Simulation summary

Q: What does DFT (PBEsol) give for Mn4Co3Fe (P4/mmm)?
A: The shear modulus (VRH average) is 110.0 GPa, the E_Hill is 284.4 GPa, the elastic modulus C11 is 316.6 GPa, the elastic modulus C12 is 183.8 GPa, the elastic modulus C13 is 185.7 GPa and the elastic modulus C33 is 316.4 GPa.